Simulation summary

LaP2O6F (P-1) by r2SCAN+rVV10 -> formation energy -2.99 eV per atom
YSi2 (R-3m) by DFT (r2SCAN) -> net magnetic moment 0.00 μB per atom